DFT results

When Hf6CoBi2 in P-62m (r2SCAN structure) is calculated with HSE06 hybrid DFT, the Fermi velocity averaged over the Fermi surface is 5.02 ×10⁵ m/s.
When the O–vacancy complex (O_N–V_Al) in w-AlN (charge -1, spin 1/2, about C1 symmetry, nucleus: Al with 4 N at 1.87 to 1.90 Å, 1.87 Å from the atom with the most spin) is calculated with r2SCAN on HSE06 geometries, the aluminum-27 nuclear quadrupole coupling eQV_zz/h is 3.53 MHz and the net spin within the atom's Voronoi cell is -0.003 electrons.
When an O atom (neighbours Ga at 1.93 Å (which has 6 O), In at 2.14 Å (6 O), In at 2.17 Å (5 O), In at 2.27 Å (6 O); 2.45 Å from the defect) at interstitial H (charge -1; as H on metal; nearest metals Zn at 1.9 Å, In at 1.9 Å, In at 2.1 Å, In at 3.2 Å and In at 3.3 Å) in In-Ga-Zn oxide (amorphous, 2:2:1 metal atomic ratio) is calculated with LAK on r2SCAN geometries (remark: such values missed their lab check; a learned potential made the glass; usually not the lowest form at this charge), the ¹⁷O C_Q is 1.32 MHz and the ηQ is 0.53.
When CO on O-precovered Rh(111) (9.9 O/nm²) (1.01 nm² cell) is calculated with rev-vdW-DF2 (remark: this method missed its lab check on clean surfaces; the layer rearranges into a higher form than its reference, and a lower one may exist; the search may have missed a lower arrangement of the layer), the energy of adsorption (negative = exothermic) is -1.21 eV and the adsorption energy difference from the bare surface (positive if weaker) is 0.89 eV.